First-principles data

With DFT-HSE06, we obtain for the (10-10) face of MgYAl (P6₃/mmc) (13.1 Å thick film) (remark: doubtful: it includes the strain energy of another functional's geometry) a surface energy of 1.5 J/m2.

Calculations on the (10-10) face of strontium zinc oxide (P3₁21) (11.4 Å thick film) with r²SCAN+D3(BJ) yield a surface energy of 1.3 J/m2.